Formula & Symmetry & Case & Functional & Remark & Result & lab value \\
\hline
V$_3$Cu & Cmmm & 5 GPa & LDA & - & D(E) averaged from about 0.2 eV below to about 0.2 eV above E$_F$ 0.852 states/eV per atom; ⟨v$_F$⟩ 3.478 10⁵ m/s & - \\
PbMgSSe & P$\bar{4}$m2 & in the unit cell of CdMgSSe & PET-OMAD-S (machine-learned potential) & without LO-TO splitting & highest phonon wavenumber at q = 0 (without LO–TO splitting) 456 1/cm & - \\
Sc$_3$AlO$_6$ & P$\bar{3}$m1 & - & PBEsol & - & static relative permittivity 60 & - \\
V$_4$FeW$_3$ & Im$\bar{3}$m & - & PET-OMAD-S (machine-learned potential) & without LO-TO splitting & highest phonon wavenumber at q = 0 (without LO–TO splitting) 313 1/cm & - \\
Ca$_3$N$_2$ & P$\bar{3}$m1 & - & HSE06 & - & calculated bandgap energy 2.8 eV & Ca3N2 (α, anti-bixbyite, Ia-3): band gap 1.55 eV \\
Ti$_2$MoSb & P4/mmm & - & optB88-vdW & - & D(E) averaged from about 0.2 eV below to about 0.2 eV above E$_F$ 0.834 states/eV per atom; ⟨v$_F$⟩ 3.059 10⁵ m/s & - \\
ZrSi$_2$C$_3$ & Imm2 & (100)-plane biaxial strain: -3.6% & r2SCAN & - & atomic volume 11 Å3/atom & - \\
K$_2$SrSnS$_4$ & I$\bar{4}$2m & - & r2SCAN & - & electron band mass 0.43 m0 & - \\
Rb$_4$AuICl$_2$ & P2/m & - & rev-vdW-DF2 & - & electron band mass 0.69 m0 & - \\
LaZnSi & P6$_3$/mmc & - & HSE06 & - & lowest zone-center optical phonon frequency (negative if imaginary) 103.0 1/cm & - \\
Nb$_2$Ru & P4/mmm & - & PBEsol & without LO-TO splitting & highest phonon wavenumber at q = 0 (without LO–TO splitting) 242 1/cm & - \\
Pt$_2$Cu$_5$Ni & I4/mmm & +2% biaxial strain parallel to (100), zero out-of-plane strain & PET-OMAD-S (machine-learned potential) & - & lowest zone-center optical phonon frequency (negative if imaginary) 54.28 1/cm & - \\
In$_2$P$_2$S$_2$Te$_5$Se & P1 & - & PET-OMAD-S+D3(BJ) (machine-learned potential) & - & compression modulus 27 GPa & - \\
Li$_2$GeTe$_3$ & Imm2 & - & r2SCAN & - & calculated bandgap energy 0.2 eV & - \\
SnSi$_3$ & Pmmn & -2.25% biaxial strain parallel to (010), zero out-of-plane strain & OFR2 & - & strain energy per atom 15.72 meV/atom; mean in-plane normal stress in the tension-positive convention -4.733 GPa & - \\
Pb2SeTe & Pmm2 & +1.6% uniaxial strain along [010] & HSE06 & - & lowest zone-center optical phonon frequency (negative if imaginary) -56.23 1/cm & - \\
TiPt$_2$Ni & P4/mmm & - & r2SCAN & - & heat of formation -0.8 eV per atom & - \\
LaPtSbO$_6$ & P312 & +1.6% biaxial strain parallel to (0001), zero out-of-plane strain & PBEsol & - & lowest zone-center optical phonon frequency (negative if imaginary) 112.0 1/cm; mean high-frequency relative permittivity 5.072; long-wavelength refractive index n$_∞$ averaged over polarisation directions 2.252; refractive index difference n$_e$ − n$_o$ -0.271 & - \\
Pb2Sn2Te3Se & Cm & - & PET-OMAD-S (machine-learned potential) & - & compression modulus 41 GPa & - \\
BaCaF4 & I41/amd & - & PBEsol & - & compression modulus 71 GPa & - \\
LiAgGa$_2$S$_4$ & I$\bar{4}$2m & (001)-plane biaxial strain: -1.2% & HISS & - & atomic volume 20 Å3/atom & - \\
MgWRh$_2$ & P4/mmm & (100)-plane biaxial strain: +4.5% & r2SCAN & without LO-TO splitting & highest phonon wavenumber at q = 0 (without LO–TO splitting) 227 1/cm & - \\
V4CN & P-3m1 & - & HSE06 & - & heat of formation -0.8 eV per atom & - \\
NiZn2 & P-3m1 & - & RPA@PBEsol & doubtful: it includes the strain energy of another functional's geometry & heat of formation -0.1 eV per atom & - \\
MoNi$_2$ & Cmcm & - & WC & - & D(E) averaged from about 0.2 eV below to about 0.2 eV above E$_F$ 0.566 states/eV per atom & - \\
B2PN & P-4m2 & - & AM05 & - & calculated direct gap E$_g$,dir 0.383 eV & - \\
InTe & Fm-3m & - & N12 & - & D(E) averaged from about 0.2 eV below to about 0.2 eV above E$_F$ 0.488 states/eV per atom; ⟨v$_F$⟩ 9.510 10⁵ m/s & - \\
CdMgS2 & Pmn21 & - & r2SCAN & - & atomic volume 24 Å3/atom & - \\
Sc$_2$InAlC & P4/mmm & - & r2SCAN & - & cell length a 4.609 Å; cell length c 4.003 Å; crystallographic density D$_x$ 4.760 g/cc; average nearest-neighbor distance ⟨d$_{NN}$⟩ 2.333 Å & - \\
Sn$_3$SbO$_4$F$_3$ & R3 & - & EV93 & - & mean high-frequency relative permittivity 4.102; long-wavelength refractive index n$_∞$ averaged over polarisation directions 2.025; refractive index difference n$_e$ − n$_o$ 0.175 & - \\
BaPbF$_6$ & R$\bar{3}$m & - & MACE-MPA-0 (machine-learned potential) & without LO-TO splitting & highest phonon wavenumber at q = 0 (without LO–TO splitting) 489 1/cm & - \\
NbRh2Zn & P4/mmm & - & PET-MAD-S 1.6 (machine-learned potential) & - & atomic volume 15 Å3/atom & - \\